Calculations on rhombohedral SrBa2B2O6 (#166) with PBEsol yield an extraordinary minus ordinary refractive index of -0.151.
Calculations on rhombohedral ordered PbHf0.5Zr0.5O3 (#146) with r²SCAN (remark: doubtful: two programs disagree under PBEsol) yield an extraordinary minus ordinary refractive index of -0.133.
With PBEsol, we obtain for tetragonal CaHfN2 (calcium hafnium nitride) (#129) (remark: doubtful: two programs disagree under PBEsol) an extraordinary minus ordinary refractive index of -0.013.
With PBEsol, we obtain for LaSc3O6 (R-3) an extraordinary minus ordinary refractive index of -0.160.